DFT results

r2SCAN on HSE06 geometries run on β-Si3N4 (space group P6_3/m), Ge-O pair (Ge(Si)–O(N)), charge 0, spin 1/2, on the N site with 3 Si at a mean 1.73 Å, about Cs symmetry, nucleus: N with 3 Si at 1.75 to 1.76 Å, 2.55 Å from the atom with the most spin (remark: this charge is never the stable one) finished: ¹⁴N quadrupole coupling constant e²qQ/h = -1.89 MHz, ∫(ρ↑ − ρ↓) dV over the atom's Voronoi cell = 0.070 electrons